{"formula": "clean amorphous InGaZnO4 surface", "case": "Si atom (in a molecule with no bond to the surface; bonded to 3 H and Si; one of 2 alike) of intact adsorbed Si2H6, adsorbed at a surface density of 0.86 × 10¹⁴ per cm²", "xc": "r²SCAN on r²SCAN+rVV10 geometries", "remark": "one small patch, and a learned potential made the glass; at best metastable, as a reacted form is lower", "ground-state QTAIM charge of Si [e]": 2.04, "q_Bader(Si) with the core hole (hole charge included) [e]": 0.82, "core-hole-induced increase in the adsorbate's Bader electron count (overestimates CT)": 0.15, "range (max − min) of Si 2p3/2 shifts over like atoms in the initial-state approximation [eV]": 0.17}
{"formula": "(110)-oriented silicon in which every top surface atom carries one H atom", "case": "etch step (*Si)(*SiH)2SiH + H2O(g) → (*SiH)2SiH(OH) + *SiH (H2O breaking the Si-Si back bond), 1.25 nm² slab model", "xc": "HSE06-D3(BJ)//r²SCAN+rVV10 with a ωB97M-V cluster correction", "remark": "r2SCAN+rVV10 missed its lab check on barriers", "forward barrier from the adsorbed state [eV]": 1.52, "transition-state energy minus the sum of the isolated reactant energies [eV]": 1.40, "activation energy of the reverse reaction [eV]": 1.62, "overall energy barrier (largest rise from any state to a later one) [eV]": 1.52}
{"formula": "slab model of the orthorhombic Pca21 HfO2 (001) surface (free-standing, 6 cation layers)", "case": "polar axis: c, cell area: 26 Å², H2O uptake: 3 per face per cell, face labels: as-cut polarization", "xc": "r²SCAN+rVV10", "remark": "not checked against measurements; the film left that phase as it relaxed, and what it became depends on the search", "⟨d_bond⟩ in cation layer 1 from the P+ face [Å]": 2.119, "⟨d_bond⟩ in cation layer 2 from the P+ face [Å]": 2.111, "⟨d_bond⟩ in cation layer 3 from the P+ face [Å]": 2.111, "⟨d_bond⟩ in cation layer 4 from the P+ face [Å]": 2.110, "⟨d_bond⟩ in cation layer 5 from the P+ face [Å]": 2.112, "⟨d_bond⟩ in cation layer 6 from the P+ face [Å]": 2.119}
{"formula": "bare (110) face of molybdenum", "case": "reaction SiMe2(NMe2)2 → SiMe2(NMe2)* + NMe2* (SiMe2(NMe2)2 = bis(dimethylamino)dimethylsilane), slab cell with a surface area of 1.12 nm²", "xc": "r²SCAN+rVV10", "remark": "not checked against measurements", "adsorbed-product state energy with respect to the isolated reactants [eV]": -2.49}
{"formula": "SiH2N(C(CH3)(NCH3))(CH3)* → SiHN(C(CH3)(NCH3))(CH3)* + H* on the Ru(10-15) surface", "xc": "r²SCAN+rVV10//rev-vdW-DF2", "remark": "the same calculation in rev-vdW-DF2 missed its lab check", "activation energy from the adsorbed reactant [eV]": 0.13}
{"formula": "Ni on Pt's site in free-standing monolayer 1T-PtSe2", "xc": "r²SCAN+rVV10", "favored charge state with the Fermi energy at the gap centre [e]": 0.00}
{"formula": "(100)-oriented FCC rhodium surface with roughness from 0.25 ML of random on-lattice Rh adatoms", "case": "configurational average (2 samples), supercell area A = 116 Å²", "xc": "r²SCAN + Boltzmann transport", "remark": "this method missed its lab check", "1 - p (0 for a specular surface)": 0.771, "excess resistivity × film thickness per surface, thick-film limit [μΩ cm nm]": 5.13}
{"formula": "non-crystalline SiO2 having 1.4 free OH groups per nm² of surface", "case": "one impact of a neutral 25 eV Ar atom, incident along the normal, aimed at a point 0.1 Å from the middle of the widest gap between the top atoms, on a line that passes 0.78 Å from O 3.4 Å below the top and 1.48 Å from Si 3.7 Å below the top, slab at 0 K, depths below the host's highest atom, negative above it", "xc": "r²SCAN molecular dynamics", "remark": "the total energy wasn't well conserved; one trajectory, not a mean; a learned potential made the glass", "kinetic energy of the projectile at t = 34.4 fs [eV]": 7.74, "kinetic energy of the projectile at t = 47.3 fs [eV]": 3.83, "kinetic energy of the projectile at t = 137.3 fs [eV]": 2.32, "kinetic energy of the projectile at t = 183.8 fs [eV]": 3.84, "kinetic energy of the projectile at t = 213.8 fs [eV]": 3.77, "kinetic energy of the projectile at t = 258.8 fs [eV]": 3.85}
{"formula": "N2_ads on tungsten (110)", "xc": "rev-vdW-DF2", "remark": "this method missed its lab check on binding energies", "free energy of adsorption with harmonic vibrational contributions at 200 °C and 10 Pa [eV]": -0.55, "free energy of adsorption with harmonic vibrational contributions at 300 °C and 10 Pa [eV]": -0.30, "free energy of adsorption with harmonic vibrational contributions at 400 °C and 10 Pa [eV]": -0.06}
{"formula": "initially bare wurtzite ZnO(10-10), after replacing 3.0 O per nm² by 2 Cl each", "case": "reaction O(surface) + Cl2(g) → 2 Cl(surface) + 1/2 O2(g), 1.34 nm² cell", "xc": "HSE06//r²SCAN+rVV10", "remark": "not checked against measurements; a rebuilt layer, which a real surface needn't reach", "mean differential reaction energy over the range from zero to this coverage [eV]": -1.71}
{"formula": "Ta2N", "sg": "P-3m1", "case": "randomly placed H atoms on N sites, 6.1 per 100 lattice sites, or 18% of the N sites", "xc": "r²SCAN on PBEsol geometries", "approximate Ta share of the projected DOS at the Fermi level [%]": 98, "approximate N share of the projected DOS at the Fermi level [%]": 2, "approximate H share of the projected DOS at the Fermi level [%]": 0.0}
{"formula": "the gas-phase reaction MoF6 + Si(OH)(NH2)3 → Mo(OSi(NH2)3)F5 + HF", "case": "second reactant: a molecular model of a silanol on nitride; surface modeled: silicon nitride", "xc": "ωB97X-D3(BJ)", "length of the reacting Mo–F bond in the first reactant [Å]": 1.82, "MBO(Mo–F) for the reacting bond in the first reactant": 0.97, "first reactant's Hirshfeld charge on molybdenum [e]": 1.15, "bond distance d(H–O) (reactant 2, reacting bond) [Å]": 0.96, "Mayer bond order (MBO) of the reactive H–O bond in the second reactant": 0.94}
{"formula": "borophosphosilicate glass with three B and two P to 14 Si (modelled as Si28B6P4O75)", "case": "one Ar atom", "xc": "r²SCAN on r²SCAN+rVV10 geometries", "remark": "not checked against measurements; the glass is a bond-switching model", "permeation energy barrier ΔE_perm (top of the easiest pathway through the glass, with the free gas as zero), median value for 5 cells [eV]": 1.22, "overall diffusion barrier along the optimal minimum-energy path (MEP) through the glass, referenced to the lowest-energy site (5-cell median) [eV]": 1.19}
{"formula": "NbSe3", "sg": "P2_1/m", "case": "r²SCAN geometry, b < a < c setting", "xc": "r²SCAN + Boltzmann transport with a constant mean free path", "remark": "not checked against measurements; without dispersion, so weakly bound layers or chains may lie too far apart", "three-axis average of the transverse orbital MR at a field-mean free path product of 100 T nm [%]": 2.9, "three-axis average of the transverse orbital MR at a field-mean free path product of 1000 T nm [%]": 160, "longitudinal orbital MR (three-axis average, field × mean free path = 100 T nm) [%]": 1.0, "longitudinal orbital MR (three-axis average, field × mean free path = 1000 T nm) [%]": 23}
{"formula": "supported Ru_2 cluster on NH2- and NH-covered β-Si3N4(10-10) (4.5 and 4.5 per nm², respectively)", "case": "most stable isomer lying flat on the surface", "xc": "r²SCAN+rVV10", "remark": "a lower flat form between the capping groups may have been missed", "minimum Ru–Ru distance within the cluster [Å]": 2.16, "shortest adsorbate–N(surface) distance [Å]": 2.13, "Bader net charge on the supported cluster (positive = electron-deficient) [e]": -0.13, "total Hirshfeld spin moment of the cluster [μB]": 3.9, "E_adh (vs. isolated cluster at its as-adsorbed geometry, positive if bound) [eV]": 2.35}
{"formula": "Si_2O≡Si dangling bond near the Si(001)/Al2O3 interface", "case": "0.6 Å into the Si from interface 2, the lower (001) face of Si against Al2O3, total charge +1, reaction: Si-H + H on an anion → bare Si + H2", "xc": "DFT-r2SCAN", "remark": "one path at one site in one model; the same calculation in HSE06 missed its lab check", "activation energy of the reverse reaction [eV]": 0.37}
{"formula": "the gas-phase dissociation BMe3(NH3) → BMe3 + NH3", "xc": "r²SCAN-D4//ωB97X-D3(BJ)", "remark": "not checked against measurements", "bond dissociation energy at 0 K [eV]": 0.52}
{"formula": "Ca3Ag2Al7", "sg": "R-3m", "case": "r2SCAN lattice parameters and atomic positions", "xc": "r²SCAN + Boltzmann transport with a constant mean free path", "remark": "this method missed its lab check; the mean Hall coefficient's sign depends on the scattering that is assumed; the bands' parts of the mean Hall coefficient nearly cancel, so unequal scattering could change even its sign", "low-field Hall coefficient R_0 for H ∥ a at T = 295 K [×10⁻¹⁰ m³/C]": -0.962, "low-field ordinary Hall coefficient R_H at 295 K for B ∥ c [×10⁻¹⁰ m³/C]": 1.66, "direction-averaged ordinary low-field Hall coefficient R_H at 295 K (negative for electrons) [×10⁻¹⁰ m³/C]": -0.088}
{"formula": "NiSi", "sg": "Pnma", "case": "randomly placed P atoms on Si sites, 12.0 per 100 lattice sites, or 24% of the Si sites", "xc": "DFT-PBEsol", "typical nearest-neighbour P–P separation [Å]": 3.19, "typical distance d(P–Si) to the closest Si atom [Å]": 2.64, "typical distance d(P–Ni) to the closest Ni atom [Å]": 2.21, "typical nearest-neighbour Si–Si separation [Å]": 2.64, "typical distance d(Si–Ni) to the closest Ni atom [Å]": 2.27, "typical nearest-neighbour Ni–Ni separation [Å]": 2.61}
{"formula": "reaction IrCp(CO)2* + O* → IrCp(CO)* + CO2* on Ir(111)", "xc": "harmonic transition-state theory on r²SCAN+rVV10//rev-vdW-DF2", "remark": "the same calculation in rev-vdW-DF2 missed its lab check on barriers; only an estimate, as no saddle converged", "common logarithm of the rate constant of the forward reaction in s⁻¹ per site, at 200 °C and unit coverages": 4.2, "common logarithm of the rate constant of the forward reaction in s⁻¹ per site, at 300 °C and unit coverages": 5.9, "common logarithm of the rate constant of the forward reaction in s⁻¹ per site, at 400 °C and unit coverages": 7.1}
{"formula": "anatase TiO2", "sg": "I4_1/amd", "case": "titanium vacancy defect (VTi), charge -1, spin 1/2, about Cs symmetry, nucleus: O with 1 O at 1.31 Å and 2 Ti at 2.01 to 2.23 Å, 1.31 Å from the atom with the most spin", "xc": "r²SCAN on HSE06 geometries", "remark": "this charge is never the stable one; the state is in doubt; in a test radical the isotropic part was over 25% off the all-electron value", "isotropic hyperfine interaction with the oxygen-17 nucleus [MHz]": -58.6, "electron–nuclear dipolar coupling constant T for ¹⁷O (A∥ = A_iso + 2T) [MHz]": -75.0}
{"formula": "reaction AlH2(acac)* → AlH2* + acac* on Al-terminated RuAl(100)", "case": "acac: acetylacetonate", "xc": "harmonic transition-state theory on RPBE//rev-vdW-DF2", "remark": "an earlier saddle may be higher", "log₁₀ of the forward rate constant k_f (s⁻¹) at 200 °C": 3.4, "log₁₀ of the forward rate constant k_f (s⁻¹) at 300 °C": 5.6, "log₁₀ of the forward rate constant k_f (s⁻¹) at 400 °C": 7.1, "log10 of the reverse reaction rate per site in s⁻¹ at unit coverages and 300 °C": 11.1, "base-10 logarithm of the reactive sticking coefficient at 300 °C": -2.6}
{"formula": "fluorinated α-Al2O3(0001), with 15.3 F per nm²", "case": "ligand transfer F* + SiCl2(CH3)2 → Cl* + SiFCl(CH3)2, which hands Cl to a top Al atom (originally bonded to 3 O and 3 F), 1.37 nm² cell", "xc": "HSE06-D3(BJ)//r²SCAN+rVV10", "remark": "r2SCAN+rVV10 missed its lab check on barriers; a surface atom is also pulled from its site", "activation energy E_a, referenced to the adsorbed state [eV]": 2.97, "relative energy of the transition state, with the separated reactants as zero [eV]": 2.54, "reverse barrier from the adsorbed products [eV]": 1.10}
{"formula": "gas-phase bond fission of SiCl2(SH) yielding SiCl(SH) + Cl", "xc": "CCSD(T)//ωB97X-D3(BJ)", "remark": "not checked against measurements", "bond dissociation energy at 0 K [eV]": 2.75}